First-principles data

[DD-PBE0 on HSE06 geometries] alpha-quartz SiO2 (space group P3221), As on Si's site next to a vacancy of Si, charge 0, spin 1/2, about C1 symmetry: net spin on all the As atoms = 0.00 electrons, net spin on all the O atoms = 1.00 electrons, net spin on all the Si atoms = 0.00 electrons
[HSE06 on r²SCAN geometries] amorphous InGaZnO4 of low density (5.24 g/cm³), O atom (bonded to 1 In and 2 Ga at 1.79 to 2.21 Å), defect-free, quenched sample 2 (remark: such values missed their lab check; a learned potential made the glass; the sign means little, as η is near 1): quadrupole coupling C_Q of ¹⁷O = 4.53 MHz
[LAK on r²SCAN geometries] Ga-Zn-O in the amorphous phase (Ga:Zn at. ratio 1:2), O atom (bonded to 3 Ga; 3.26 Å from the defect) at interstitial H (charge +1; as a hydroxyl; nearest metals Zn at 2.5 Å, Zn at 2.5 Å, Zn at 2.7 Å, Zn at 2.9 Å and Zn at 3.2 Å) (remark: such values missed their lab check; a learned potential made the glass; includes a lasting rearrangement of the glass): quadrupole coupling C_Q of ¹⁷O = 4.78 MHz
[GGA-PBEsol] CaF2-type cobalt disilicide, Ru-on-Co substitution (Ru_Co) (remark: not checked against measurements): change in formation energy at a hydrostatic volume change of -1.5% = 131 meV, change in formation energy at a hydrostatic volume change of +1.5% = -124 meV, change in formation energy at -2% biaxial strain in the (001) plane = 105 meV, change in formation energy at +2% biaxial strain in the (001) plane = -152 meV, change in formation energy at -1% strain under uniaxial stress along [100] = 18 meV, change in formation energy at +1% strain under uniaxial stress along [100] = -23 meV
[a collision-limit estimate on CCSD(T)//PBE0-D3(BJ) with Lindemann falloff] gas-phase reaction SiCl2 → SiCl + Cl (remark: not checked against measurements): log10 of an upper bound on the rate constant in s⁻¹ (300 °C, in 100 Pa of N2) = -28.6
[RPBE//rev-vdW-DF2] H2O2(a) → 2 OH(a) over Ir(111) (remark: not checked against measurements): reaction energy (each species adsorbed separately) = -2.07 eV
[r²SCAN with HSE06 band edges] ordered Hf0.5Zr0.5O2 (space group P2_1), Gd-on-Zr substitution (Gd_Zr), an ordered alloy (remark: this method missed its lab check): lowest stable charge = -1 e
[r²SCAN on HSE06 geometries] zinc monoxide (ZnO), C-on-O substitution (C_O), charge 0, spin 1, about C1 symmetry, nucleus: O with 4 Zn at 1.97 to 2.00 Å, 3.18 Å from the atom with the most spin, mean of 2 alike (remark: the sign means little, as η is near 1): quadrupole coupling eQVzz/h of ¹⁷O = 0.43 MHz
[rev-vdW-DF2] SiHCl2 adsorbed on the O-precovered (12.1 nm⁻²), Si-terminated (112) surface of tetragonal MoSi2, 1.24 nm² cell (remark: this method missed its lab check on clean surfaces; the surface itself rearranges; the layer has a lower arrangement that the search missed; may include a further rebuilding of the surface): formation energy (against HCl(g), SiH4(g) and H2(g)) = -1.90 eV
[HSE] wurtzite GaN (space group P63mc), Na on Ga's site, charge -1, spin 1/2, about Cs symmetry, nucleus: Ga with 4 N at 1.94 to 1.96 Å, 3.44 Å from the atom with the most spin, mean of 2 alike (remark: the isotropic part lacks core polarization): isotropic ⁶⁹Ga hyperfine coupling a = -4.57 MHz, axial ⁶⁹Ga hyperfine coupling b (A∥ = a + 2b) = 0.43 MHz
[ωB97M-V//ωB97X-D3(BJ)] gas-phase electron-impact dissociative ionization CH3CHFCH3 + e⁻ → H⁺ + CH3CHFCH2 + 2e⁻, parent molecule: 2-fluoropropane: thermochemical threshold energy at 0 K = 17.82 eV
[harmonic transition-state theory on rev-vdW-DF2] surface reaction CH3CCH2_ads → CH3CCH_ads + H_ads on NiSi(111), Ni/Si termination (remark: this method missed its lab check on barriers): log10 of the forward rate constant in s⁻¹ (200 °C) = 0.4, log10 of the forward rate constant in s⁻¹ (300 °C) = 2.7, log10 of the forward rate constant in s⁻¹ (400 °C) = 4.3, log10 of the backward rate constant in s⁻¹ (300 °C, per site at unit coverages) = 3.0
[r²SCAN + SOC + Boltzmann transport with a constant mean free path] SrIn (space group Fdd2), r2SCAN structure, axes c < a < b (remark: the same calculation in r2SCAN missed its lab check; its Fermi surface is small, so slight doping could change this greatly; so anisotropic that a polycrystal's value can lie far from the mean): ordinary weak-field Hall coefficient at 295 K (negative if electron-like) (field along a) = -32.0 ×10⁻¹⁰ m³/C, ordinary weak-field Hall coefficient at 295 K (negative if electron-like) (field along b) = 69.7 ×10⁻¹⁰ m³/C, ordinary weak-field Hall coefficient at 295 K (negative if electron-like) (field along c) = -84.0 ×10⁻¹⁰ m³/C, ordinary weak-field Hall coefficient at 295 K (negative if electron-like) (averaged over directions) = -15.5 ×10⁻¹⁰ m³/C
[rev-vdW-DF2] splitting of surface-bound Ir(PF3) into one iridium adatom and adsorbed PF3 on the silicon-terminated (011) face of IrSi (unit-cell edges b < a < c): Ir-P distance in the transition state (breaking bond) = 3.67 Å, magnitude of the transition state's imaginary frequency (rigid slab) = 57 cm-1, net Bader charge on the adsorbate in the transition state = -0.93 e, zero-point correction to the forward barrier = -0.03 eV
[r²SCAN+rVV10] clean Pt(111), reaction MoO2Cl2 → MoO2Cl* + Cl* at a full inhibitor layer of ethanol (bound by EtOH → C2H5O* + ½ H2; 4.2 per nm²), 1.67 nm² cell (remark: not checked against measurements; the inhibitors move aside, over an unknown barrier; the reference layer relaxed to a lower form): reaction energy (from the separated reactants to the adsorbed products) = -1.06 eV
[optB88-vdW//rev-vdW-DF2] SiH2I2* on Si-terminated NbSi2(10-12) (remark: the same calculation in rev-vdW-DF2 missed its lab check; an adsorbate has partly split; some starts fell apart, so it may be short-lived): adsorption energy (negative if bound) = -1.50 eV, formation energy (against HI(g), SiH4(g) and H2(g)) = -2.87 eV
[r²SCAN + Landauer transport] bcc Mo(110) / Ti-terminated Mn5Si3-type Ti5Si3(10-10) junction, listed from the bottom up, matched at 11:2 surface cells, strained by up to 1.1%, each crystal's close-packed rows turned from the last one's by 8° (remark: this method missed its lab check on sharp joins of pure metals; an idealized interface): specific resistance = 3.14 fΩ m², mean electron reflection probability (incident from the lower Mo) = 83.8 %, mean electron reflection probability (incident from the upper Ti5Si3) = 33.8 %, Landauer conductance per area = 0.1875 ×10¹⁵ S/m²
[PBE0-D3(BJ)] gas-phase reaction Si(OMe)4 + H2S → Si(OMe)3(SH) + MeOH: magnitude of the transition state's imaginary frequency = 137 cm-1, S-H distance in the transition state (breaking bond) = 1.866 Å, Si-O distance in the transition state (breaking bond) = 1.796 Å, O-H distance in the transition state (forming bond) = 1.038 Å, Si-S distance in the transition state (forming bond) = 2.621 Å
[LC-ωPBE-D3(BJ)/SMD//B3LYP-D4] the aqueous cleavage of the Al-O bond of Al(OH)2(H2O)-OSi(OH)3 (a cluster model of a silicate of Al) by HF2⁻, 3 further explicit waters, etchant at 1 mol/L, a path on which the metal first binds the new group (remark: this method missed its lab check; in ωB97M-V/SMD it lies below a neighboring minimum, so is no barrier from that side; includes the metal's uptake of water; the metal may hold too few waters; forms with a further bridge, which can be much lower, were left out): Gibbs energy of the fourth transition state relative to the separated reactants (Al-O breaks, 25 °C) = -37.1 kJ/mol
[r²SCAN + T-matrix] BN (space group F-43m), Zn on B's site, charge +1, 2 unpaired electrons (remark: not checked against measurements; the defect's scattering is probably a little low; a weak resonance can come from the cell's size; leaves out scattering by the defect's spin or reorientation; rough, as its spin state depends on the k-points; sensitive to a small gap between the defect's levels): resonant phonon-scattering frequency = 6.4 THz
[r²SCAN+rVV10] AlCl3 on a fluorinated bixbyite In2O3(111) slab with 10.1 surface F per nm², coverage 0.56 per nm², intact (remark: not checked against measurements; one of several forms of this termination; counts from the monomer, though the vapour can be largely dimers; a bond of the surface opens): adsorption energy (negative if bound) = -2.88 eV
[one-shot HSE06 on r²SCAN+rVV10 orbitals and geometries] a free-standing (011) film of 5 cation layers cut from antipolar orthorhombic (Pbca) ZrO2, indexed on a 10.1 × 5.3 × 5.1 Å cell, bare (remark: this method missed its lab check; the k-mesh can miss a band edge): ionisation energy (from the bulk band edge, mean of both faces) = 7.51 eV
[GGA-PBEsol] aluminium nitride (AlN), vacancy-Y pair (v_Al–Y_Al), in the lowest form on its migration path (remark: a rival form or path lies close; not checked against measurements): relaxation volume (charge -3, Fermi level at the valence band top) = 15.7 Å³, relaxation volume (charge -3, Fermi level at the conduction band bottom) = -4.1 Å³
[r²SCAN+rVV10] polar orthorhombic (Pca21) HfO2 with Sr on 3.12% of the cation sites and compensating vacancies on 1.56% of the O sites, (001) film at 0% biaxial strain, one quasi-random Hf31SrO63 cell, single domain, axis 1 the long one and 3 along the polarization as counted from fluorite (remark: not checked against measurements): elastic constant C44 = 95 GPa, elastic constant C55 = 91 GPa, elastic constant C66 = 127 GPa
[HSE06-D3(BJ)//r²SCAN+rVV10] amorphous Al2O3 with 7.2 OH/nm², reaction [C2H3O2]* + Ru(EtCp)2 → EtCp* + [C2H3O2]Ru(EtCp)* (Ru(EtCp)2 = bis(ethylcyclopentadienyl)ruthenium) at a full inhibitor layer of acetic acid (bound by AcOH + OH* → C2H3O2* + H2O; 5.4 per nm²), 1.11 nm² cell (remark: not checked against measurements; from a constrained structure, not a true saddle; one patch of a glass that a learned potential made; the reference layer relaxed to a lower form; the slab has a lower form): transition-state energy (relative to the separated reactants) = 4.69 eV
[r²SCAN ΔSCF on HSE06 geometries] a-HfO2 on a-In3GaZn2O8, Hf atom (bonded to 8 O at 2.01 to 2.80 Å; 2.2 Å into the amorphous HfO2 from the interface) in a stack (remark: atoms' shifts narrowly missed their lab check; one small model of the interface; the frozen core made Hf's shifts 21% too large in test molecules): core-level Hf 4f binding-energy shift (relative to the mean line inside the amorphous HfO2) = -0.42 eV
[RPBE//rev-vdW-DF2] the reaction RuF5* + AlH3* → AlH3F* + RuF4* on Ru(0001) (remark: this method puts whole depositions too far uphill): reaction energy (each species adsorbed separately) = -2.24 eV
[binary-encounter-Bethe (BEB) theory on Hartree-Fock orbitals with an ωB97M-V threshold] gaseous BH2(AsH3), name: (arsine)dihydridoboron (remark: not checked against measurements): total electron-impact ionization cross section at 8 eV = 0.363 Å², total electron-impact ionization cross section at 10 eV = 0.852 Å², total electron-impact ionization cross section at 12 eV = 1.23 Å², total electron-impact ionization cross section at 15 eV = 2.17 Å², total electron-impact ionization cross section at 20 eV = 4.14 Å², total electron-impact ionization cross section at 30 eV = 6.65 Å²
[RPBE] Al_6 cluster adsorbed on Co(0001), lowest heaped or upright form: shortest Al-Al distance within the cluster = 2.50 Å, shortest distance to a surface Co atom = 2.36 Å, net Hirshfeld spin moment on the cluster = 0.5 μB, adhesion energy against the free cluster frozen in this shape (positive if bound) = 9.60 eV
[ωB97M-V//ωB97X-D3(BJ)] SiOCl⁺ formation from gaseous SiOClBr⁺ by neutral loss of Br (remark: not checked against measurements): dissociation energy at 0 K = 2.37 eV
[RPBE//rev-vdW-DF2] reaction Mo(Cp)* → Mo(cyclo[CCHCHCHCH])* + H* on Mo/N-terminated β-Mo2N(001) (remark: this method puts whole depositions too far uphill): reaction energy (each species adsorbed separately) = 0.46 eV
[transition-state theory on optB88-vdW//r²SCAN+rVV10] NH2/NH-terminated amorphous Si3N4 (4.3 NH2/nm², 4.3 NH/nm²), reaction N-H* + Hf(MeCp)2Me(OMe) → N-Hf(MeCp)2(OMe)* + CH4 (Hf(MeCp)2Me(OMe) = methoxo(methyl)bis(methylcyclopentadienyl)hafnium) at a full inhibitor layer of acetic acid (bound by AcOH + NH2* → C2H3O2* + NH3; 4.3 per nm²), 1.16 nm² cell, gas at 10 Pa (remark: not checked against measurements; a spectator ligand has slipped on or left its metal; its edge-sharing tetrahedra may be unusually reactive; one patch of a glass that a learned potential made; the slab has a lower form; with estimated vibrations): log10 of the rate constant of the reaction from the adsorbed state in s⁻¹ (250 °C) = -14.1